Calculations on Si replacing B in cubic BN (spin state with total moment 0 μB for defect charge +1 and 1 μB for defect charge 0) with HISS (remark: one charge is never the lowest (negative U); this method missed its lab check) yield a transition level above valence band (+1/0) of 6.58 eV and a transition level below conduction band (+1/0) of 0.07 eV. When BN (cubic, F-43m) is measured, the defect level below the conduction band is 0.24 eV (single crystal, for Si, 298 to 873 K, donor, activation energy from resistance slope, resistance vs temperature). When BN (zincblende, F-43m) is measured, the defect level below the conduction band is 0.24 eV (for Si, donor).